Ca2TiPt3Si4 (P-4m2), neutral Si interstitial, 30-atom cell
functional: PBEsol
N(E) within ~0.4 eV of EF: 0.472 states/eV per atom

Mg2TiRh4In (P4/mmm), Sn-on-In substitution, sublattice concentration 1/4
functional: optB88-vdW
N(E) within ~0.4 eV of EF: 0.264 states/eV per atom